Calculated properties

r2SCAN+U gives SrCu₂(SeO₃)₂Cl₂ [P2₁] an energy above the hull (EAH) of 0.0 meV/atom and a calculated density of 4.30 g/cc.
r2SCAN+rVV10 predicts that Sb₄As₂Se₃ [C2/m] has an occupation n_5s per Sb atom of 1.9, a barycentre of the filled part of the Sb 5s band referenced to the Fermi energy of -9.03 eV, an occupation n_5p per Sb atom of 2.7, an occupation n_4s per As atom of 1.8, a barycentre of the filled part of the As 4s band referenced to the Fermi energy of -10.67 eV and an occupation n_4p per As atom of 3.5.
r2SCAN gives LaRhIrSnP [P4/nmm] a cell volume per atom of 19.6 A^3/atom.
r2SCAN gives AuInGeSe₃ [Cmcm] an effective mass of holes in the b direction of 0.29 m₀, a m_h* (∥ a) of 0.86 m₀ and a hole effective mass along c of 1.1 m₀.
r2SCAN predicts that NaBaY(BO3)2 [R-3] has a mean atoms-in-molecules (AIM) basin volume for Na of 9.7 Å3, a mean atoms-in-molecules (AIM) basin volume for Ba of 24.0 Å3, a mean atoms-in-molecules (AIM) basin volume for Y of 12.3 Å3, a mean atoms-in-molecules (AIM) basin volume for B of 1.6 Å3 and a mean atoms-in-molecules (AIM) basin volume for O of 16.5 Å3.
r2SCAN predicts that Na₂Cu₂Zr₃S₈ [C2/m] has an energy above the hull (EAH) of 0.0 meV/atom, a cohesive energy of 4.87 eV per atom and a calculated density of 3.78 g/cc.
r2SCAN+U shifted to the HSE06 gap gives K3Co2PaO6 [C2/m] an absorption threshold for vertical transitions at α = 1 μm⁻¹ of 4.40 eV, a calculated absorption threshold measured from the band-gap energy of 0.43 eV, an absorption threshold for vertical transitions at α = 10 μm⁻¹ of 5.01 eV, a linear absorption coefficient (direct transitions, 589 nm) of 0.00 per μm and an ideal solar cell efficiency η (thickness L = 0.5 μm, direct absorption) of 0.0 %.
r2SCAN+rVV10 gives TaNbSe₄ [P6̄m2] a minimum Nb–Se interatomic distance of 2.60 angstrom and a minimum Ta–Se interatomic distance of 2.60 angstrom.
r2SCAN+U predicts that MnSc₂TiO₆ [P2₁/c] has a first-order pressure coefficient of the electronic gap of -41.6 meV/GPa, a calculated dE_g/d ln V of 4.86 eV, a calculated derivative of the smallest direct gap with respect to ln V of 4.78 eV, a relative change in magnetic moment per unit volumetric strain, (dM/M)/(dV/V) of 0.10 and an inverse volume compressibility of 117 GPa.
r2SCAN predicts that ScGa₂Al₆ [C2/m] has an unscreened plasma frequency of 6.53 eV, a Fermi-surface rms average of v_F of 7.88 ×10⁵ m/s, a ρλ of 9.94 ×10⁻¹⁶ Ω m², a lowest Drude plasma frequency of 5.82 eV, an ω_p,max of 7.32 eV and a figure of merit ρλ along the optimal transport axis of 8.48 ×10⁻¹⁶ Ω m².
r2SCAN predicts that CaLa₂YCo [P4/mmm] has an unscreened intraband plasma energy of 3.02 eV, a minimum Drude plasma frequency over polarization directions of 2.95 eV, a lowest plasmon excitation energy of 10.31 eV, a plasmonic quality factor −ε_1/ε_2 at 633 nm of 0.17, a solar-weighted absorptance of an optically thick sample of 40 % and a fraction of daylight transmitted by a 10-nm-thick film of 28 %.
r2SCAN gives La3ZrPd12 [P4/mmm] a mean atoms-in-molecules (AIM) basin volume for La of 18.0 Å3, a mean atoms-in-molecules (AIM) basin volume for Zr of 12.8 Å3 and a mean atoms-in-molecules (AIM) basin volume for Pd of 18.3 Å3.